GFN1-xTB (tight binding) run on NbWS3Se, sheet finished: density of states within about 0.2 eV of the Fermi level = 0.737 states/eV per atom
BLYP run on bcc Ta, at 2 GPa finished: density of states within about 0.2 eV of the Fermi level = 1.414 states/eV per atom, mean Fermi velocity = 5.779 10⁵ m/s, shear modulus (Hill average) = 51.65 GPa, Young's modulus (Hill average) = 142.4 GPa, elastic constant C11 = 261.6 GPa, elastic constant C12 = 162.0 GPa [experiment: Ta (Im-3m) at ambient pressure: Young's modulus 186 GPa (wire), C12 158.2 GPa (0 K, adiabatic); Ta (bcc, Im-3m) at ambient pressure: shear modulus 69.2 GPa, C11 263.9 GPa (single crystal)]
RPBE run on Mg₂CdZnS₄ (magnesium cadmium zinc sulfide) in P4/mmm (remark: doubtful) finished: density of states within about 0.2 eV of the Fermi level = 0.041 states/eV per atom
DFT (LDA) run on Ni2SeS in P-6m2, +1.8% shear strain between [1-100] and [0001] (remark: doubtful: the average over energy may be far from the value at the Fermi level itself, and can even change the other way) finished: density of states within about 0.2 eV of the Fermi level = 0.605 states/eV per atom
PW91 run on PdPtSi₂ (palladium platinum silicide) in Pmc2₁, in the PdNiSi₂ lattice finished: density of states within about 0.2 eV of the Fermi level = 0.230 states/eV per atom
PW91 run on L10 PdZn in P4/mmm, +2% uniaxial strain along [100], other dimensions held finished: density of states within about 0.2 eV of the Fermi level = 0.220 states/eV per atom, mean Fermi velocity = 11.01 10⁵ m/s, energy relative to the unstrained cell = 3.366 meV/atom, uniaxial stress, positive in tension = 3.833 GPa
DFT-PBEsol run on InGa2N2Bi in P3m1 finished: density of states within about 0.2 eV of the Fermi level = 0.207 states/eV per atom
DFT-PBEsol run on PdNiGe (palladium nickel germanide) in P3m1, +1.6% biaxial (0001) strain at constant perpendicular cell length (remark: doubtful: it relaxed to a cell whose proportions differ from the given one's by over 8%) finished: density of states within about 0.2 eV of the Fermi level = 0.592 states/eV per atom, energy relative to the unstrained cell = 8.920 meV/atom, mean in-plane stress, positive in tension = 6.600 GPa